DFT results

With HSE06 hybrid DFT, we obtain for an atomically thin sheet of InSiTe3 a calculated widest gap near the Fermi level of 1.526 eV and a calculated gap between filled and empty levels of 1.526 eV.

With HSE06 hybrid DFT, we obtain for C replacing Ni in trirutile-type NiTa2O6 (substitution level 1/4) a calculated widest gap near the Fermi level of 4.372 eV, a calculated gap between filled and empty levels of 4.372 eV, a net spin moment of the cell of 6 μB and a largest spin moment on one atom of 1.775 μB.